Calculations on a surface Hf atom (bonded to 6 O, and to N of the adsorbate; 0.8 Å below the adsorbate-free surface's top heavy atom; one of 2 alike) beside intact adsorbed ZrCp(NMe2)3 on bare monoclinic HfO2(-111) (coverage 0.76 per nm²) with HSE06 ΔSCF on r2SCAN+rVV10 geometries (remark: its lab check passed, but had no case like this; less sure for a transition metal in a compound) yield a Hf 4f7/2 relative binding energy (substrate line set to zero) of -0.23 eV.